First-principles data

formula	space group	functional	hole mass in the lightest direction within the layers in r2SCAN [mₑ]	ratio of the heaviest to the lightest hole mass within the layers in r2SCAN
tin disulfide	Pc, no. 7	derived from a calculation of effective masses (r2SCAN on HSE06+D3's structure, without spin-orbit coupling)	0.62	80.7